rhombohedral Tl3TeO3F3 (R3), Cd-on-Tl substitution (next to 3 F and 3 O), substituted fraction x = 1/9; DFT (PBEsol); total spin moment m_s of the cell: 1 μ_B; largest local spin magnetic moment μ_spin: 0.188 μ_B
wolframite-type indium vanadate (P2/c), Sc-on-vanadium substitution, substituted fraction x = 1/4; PBEsol+SOC; total spin moment m_s of the cell: 0.001 μ_B; largest local spin magnetic moment μ_spin: 0.000 μ_B
rhombohedral Be2H4BNO3F2 (R3), Sn-on-B substitution, substituted fraction x = 1/4; r2SCAN+rVV10; total spin moment m_s of the cell: 1 μ_B; largest local spin magnetic moment μ_spin: 0.147 μ_B
triclinic CuSeO4 (copper(II) selenate) (P-1), H-on-O substitution (site 2 of 4), substituted fraction x = 1/24; DFT (PBEsol); total spin moment m_s of the cell: 5 μ_B; largest local spin magnetic moment μ_spin: 0.613 μ_B
Ba2LaNbO6 (C2/m), In substituting for Nb, 1 in 4; r2SCAN meta-GGA; total spin moment m_s of the cell: 2 μ_B; largest local spin magnetic moment μ_spin: 0.237 μ_B
hexagonal BaNbO3 (P63/mmc), vanadium-on-Nb substitution, substituted fraction x = 1/8; r2SCAN meta-GGA (remark: doubtful: the moment doesn't fit the electron count, so bands are partly filled on this k-mesh); total spin moment m_s of the cell: 2.406 μ_B; largest local spin magnetic moment μ_spin: 1.994 μ_B
monoclinic CrWN2 (Cm), Mn-on-Cr substitution, substituted fraction x = 1/8; HSE06 hybrid DFT; total spin moment m_s of the cell: 1.626 μ_B; largest local spin magnetic moment μ_spin: 4.239 μ_B
V4PdS8 (I-4m2), neutral O interstitial, 26-atom cell; HISS; total spin moment m_s of the cell: 8.68 μ_B; largest local spin magnetic moment μ_spin: 1.663 μ_B